| Compound | Symmetry | System | Functional | Result |
|---|---|---|---|---|
| tetragonal YGaO2Se | P4mm, No. 99 | - | SevenNet-0 (machine-learned potential) | average volume per atom 17.2 A^3/atom |
| hexagonal TiZn3 intermetallic | P63/mmc, No. 194 | - | AM05 | density of states N(E) averaged over approximately E_F ± 0.2 eV 0.482 states/eV per atom |
| CuInBr4 | I-4 | - | DFT-PBEsol | elastic stiffness constant C33 17.94 GPa; elastic stiffness constant C44 8.66 GPa; Hill-averaged Poisson ratio 0.211; aggregate compressional wave velocity V_P 1.800 km s⁻¹; polycrystalline shear wave velocity 1.089 km s⁻¹; Debye temperature (elastic) 114.4 K |
| Ti3Mo2Pt | P4/mmm | at 6 GPa | DFT-HSE06 | lowest zone-centre optic mode frequency (negative when imaginary) 60.40 1/cm |